PdMnFe2 (Fm-3m), P = 10 GPa by DFT-PBEsol (remark: doubtful) => volume 11.7 Å³ per atom
SiNH6F (R3m), P = 2 GPa by rev-vdW-DF2 => volume 9.1 Å³ per atom
Ni2Fe3Mn2 (I4mm), -2% (110) biaxial strain by MEAM (force field) => volume 11.6 Å³ per atom
MgSn2Cl6 (C2/m) by r²SCAN+rVV10 => volume 26.6 Å³ per atom